Formula & Space group & System & Functional & Remark & Result & observed \\
\hline
Sn2W & P6_422 & - & CHGNet 0.3.0 (machine-learned potential) & - & V/N 20.4 A^3/atom & - \\
PdCoSi & Amm2 & - & PET-OMat-S (machine-learned potential) & without LO-TO splitting & ω_max(Γ) 426 cm^-1 & - \\
PbCsClBr2 & P4/mmm & -4.5% strain along [100], no Poisson relaxation & GGA-PBE & - & mean nearest-neighbour distance 3.113 Å; shortest Br–neighbor distance in the first coordination shell 2.806 Å; longest Br–X distance (X = first-shell neighbor) 3.027 Å & - \\
CoW15 & Pm-3m & - & GGA-PBEsol & - & computed band gap 0.00 eV & - \\
NbP (niobium phosphide) & P-6m2 & -1.5% (10-10) biaxial strain & r²SCAN & - & cell parameter along the c axis 3.273 Å; theoretical density 6.541 g/cm3; mean nearest-neighbour distance 2.522 Å; shortest Nb–neighbor distance in the first coordination shell 2.522 Å; longest Nb–X distance (X = first-shell neighbor) 2.533 Å; out-of-plane strain normal to (10-10) 1.426 % & unstrained NbP (tetragonal, I41md): density = 6.54 g/cm³ (theoretical density) \\
In7Sb5As2 & R3m & - & PET-OMAD-S (machine-learned potential) & - & G_VRH 20.92 GPa; Hill-averaged Young's modulus 54.08 GPa; elastic tensor component C11 74.69 GPa; elastic tensor component C12 26.60 GPa; elastic tensor component C13 26.85 GPa; elastic tensor component C33 81.31 GPa & - \\
WGe2 (tungsten digermanide) & I4/mmm & [001] axis strained uniaxially by -1.5% & PW91 & - & DOS near EF (about ±0.2 eV) 0.246 states/eV per atom; mean carrier speed at the Fermi energy 4.483 10⁵ m/s & - \\
YO (yttrium monoxide) & F-43m & +2% (110) biaxial strain & GGA-PBE & - & DOS near EF (about ±0.2 eV) 0.794 states/eV per atom; mean carrier speed at the Fermi energy 3.799 10⁵ m/s; E_strained − E_unstrained 8.687 meV per atom; avg. in-plane stress (+ = tension) 3.667 GPa & - \\
MgNiO2 & R-3m & +1.2% biaxial strain in the (0001) plane & GGA-PBEsol & - & out-of-plane strain normal to (0001) -0.963 % & - \\
PbK2PBr & Cmmm & - & PET-OMAD-S (machine-learned potential) & - & formation energy from the elements -0.56 eV per atom & - \\
Hg4Cd4S7Se & Pm & +1% (001) biaxial strain & GGA-PBEsol & - & E_strained − E_unstrained 1.200 meV per atom; avg. in-plane stress (+ = tension) 0.772 GPa & - \\
Hf3Zr3AlSn & R-3 & - & r²SCAN & - & lattice constant a 7.854 Å; cell parameter along the c axis 19.25 Å; theoretical density 9.254 g/cm3; mean nearest-neighbour distance 2.831 Å & - \\
NiFe4 & Fmmm & +2% (001) biaxial strain & r²SCAN & - & DOS near EF (about ±0.2 eV) 0.727 states/eV per atom; spin polarization ratio near the Fermi energy -65.46 %; highest spin magnetic moment among all atomic sites 2.751 Bohr magnetons & - \\
MgZr3 & Pm-3m & - & GGA-PBEsol & - & theoretical density 5.757 g/cm3; mean nearest-neighbour distance 3.121 Å; lattice constant a 4.413 Å; average nearest-neighbor distance at the 12-coordinate Zr site 3.121 Å & - \\
TiSiC2 & P3m1 & +2% (0001) biaxial strain & r²SCAN & - & V/N 12.0 A^3/atom & - \\
Suzuki-type MnNa6Cl8 & - & [110] axis strained uniaxially by +3% & DFT-LDA & - & net spin moment 0.33 μB/atom & - \\
inverse spinel magnesium gallate & Imma & - & GGA-PBEsol & - & lattice constant a 5.826 Å; lattice parameter b 5.917 Å; cell parameter along the c axis 8.258 Å; theoretical density 5.315 g/cm3; mean nearest-neighbour distance 1.912 Å & MgGa2O4 (spinel, Fd-3m): density = 5.298 g/cm³ (X-ray density) \\
AlTa6Sb & Pm-3 & - & PET-OMAD-S (machine-learned potential) & without LO-TO splitting & ω_max(Γ) 274 cm^-1 & - \\
Sn3Sr2BaO9 & P4/mmm & at the lattice parameters of BaSr2Ti3O9 & r2SCAN+rVV10 & doubtful & directionally averaged hole effective mass (harmonic mean) 1.054 m_e & - \\
cubic calcium hafnate & - & P = 3 GPa & GGA-PBEsol & - & V/N 13.2 A^3/atom & - \\
CrWO6 & P4/mmm & -2% (001) biaxial strain & PBEsol+U & doubtful & highest spin magnetic moment among all atomic sites 0.420 Bohr magnetons & - \\
ZnSnCd2O4 & Amm2 & - & PBE+D3(BJ) & doubtful: the gap is so narrow that the bands may be inverted & directionally averaged hole effective mass (harmonic mean) 0.554 m_e & - \\
Cu6Ca2P5 & I4/mmm & +2% (001) biaxial strain & r²SCAN & - & DOS near EF (about ±0.4 eV) 0.190 states/eV per atom & - \\
rutile SnO2 & P42/mnm & - & GGA-PBEsol & - & lowest zone-center optical phonon frequency (negative if imaginary) 103.2 cm^-1 & - \\